First-principles data

Task: estimate the r2SCAN meta-GGA result for TaNbCrMn in F-43m.
Answer: mean Bader charge on tantalum atoms 0.42 e, mean Bader charge on niobium atoms 0.62 e, mean Bader charge on chromium atoms -0.30 e and mean Bader charge on manganese atoms -0.75 e

Task: estimate the r²SCAN+rVV10 result for intermetallic Ca₂AuBi in P4/mmm.
Answer: mean Bader charge on calcium atoms 1.37 e, mean Bader charge on gold atoms -1.49 e and mean Bader charge on bismuth atoms -1.25 e

Task: estimate the r2SCAN meta-GGA result for intermetallic Er₂Ni₂In in P4/mbm.
Answer: mean Bader charge on erbium atoms 1.45 e, mean Bader charge on nickel atoms -1.12 e and mean Bader charge on indium atoms -0.67 e

Task: estimate the r2SCAN meta-GGA result for intermetallic SrNi₂IrGa₄ in R3̄m.
Answer: mean Bader charge on strontium atoms 1.34 e, mean Bader charge on nickel atoms -0.36 e, mean Bader charge on iridium atoms -1.13 e and mean Bader charge on gallium atoms 0.12 e

Task: estimate the r²SCAN+rVV10 result for C₁₂H₁₂N₂O₇ in P2₁2₁2.
Answer: mean Bader charge on carbon atoms 0.58 e, mean Bader charge on hydrogen atoms 0.38 e, mean Bader charge on oxygen atoms -1.24 e and mean Bader charge on nitrogen atoms -1.38 e

Q: What does r2SCAN meta-GGA give for HfCo₆P₄ (hafnium cobalt phosphide) in P6̄m2?
A: The mean Bader charge on hafnium atoms is 1.83 e, the mean Bader charge on cobalt atoms is 0.13 e and the mean Bader charge on phosphorus atoms is -0.65 e.

Q: What does r²SCAN+rVV10 give for C₁₄H₁₄N₂Na₂O₅ in Pc?
A: The mean Bader charge on sodium atoms is 0.89 e, the mean Bader charge on carbon atoms is 0.27 e, the mean Bader charge on oxygen atoms is -1.31 e, the mean Bader charge on nitrogen atoms is -1.24 e and the mean Bader charge on hydrogen atoms is 0.24 e.

Q: What does r2SCAN meta-GGA give for La8MgAg2 in C2/m?
A: The mean Bader charge on lanthanum atoms is 0.47 e, the mean Bader charge on magnesium atoms is -0.73 e and the mean Bader charge on silver atoms is -1.52 e.

Q: What does r²SCAN+U give for Pr₂Cu₂O₅ (praseodymium copper oxide) in Pbam?
A: The mean Bader charge on praseodymium atoms is 2.19 e, the mean Bader charge on copper atoms is 1.09 e and the mean Bader charge on oxygen atoms is -1.31 e.

Q: What does r2SCAN meta-GGA give for Y3CuGa2 in Pnma?
A: The mean Bader charge on yttrium atoms is 1.51 e, the mean Bader charge on copper atoms is -1.05 e and the mean Bader charge on gallium atoms is -1.74 e.

Task: estimate the r2SCAN meta-GGA result for Ca2YScSe4 in P2/m.
Answer: mean Bader charge on calcium atoms 1.43 e, mean Bader charge on yttrium atoms 1.78 e, mean Bader charge on scandium atoms 1.62 e and mean Bader charge on selenium atoms -1.56 e

Q: What does r2SCAN meta-GGA give for Ti3Ni4Ga2 in P-3m1?
A: The mean Bader charge on titanium atoms is 1.26 e, the mean Bader charge on nickel atoms is -0.82 e and the mean Bader charge on gallium atoms is -0.25 e.

Task: estimate the r2SCAN meta-GGA result for K₃BaCu₇S₆ (potassium barium copper sulfide) in C2/m.
Answer: mean Bader charge on potassium atoms 0.81 e, mean Bader charge on barium atoms 1.49 e, mean Bader charge on copper atoms 0.35 e and mean Bader charge on sulfur atoms -1.06 e

Q: What does r2SCAN meta-GGA give for BiAm₃Sn₄O₁₄ (bismuth americium tin oxide) in R3̄m?
A: The mean Bader charge on bismuth atoms is 1.99 e, the mean Bader charge on americium atoms is 2.11 e, the mean Bader charge on tin atoms is 2.57 e and the mean Bader charge on oxygen atoms is -1.33 e.

Task: estimate the r2SCAN meta-GGA result for Sr₂TiSnO₆ (strontium titanium tin oxide) in C2/m.
Answer: mean Bader charge on strontium atoms 1.63 e, mean Bader charge on titanium atoms 2.36 e, mean Bader charge on tin atoms 2.57 e and mean Bader charge on oxygen atoms -1.36 e

Q: What does r²SCAN+rVV10 give for MgTi3Se6 in P21/m?
A: The mean Bader charge on magnesium atoms is 1.68 e, the mean Bader charge on titanium atoms is 1.62 e and the mean Bader charge on selenium atoms is -1.09 e.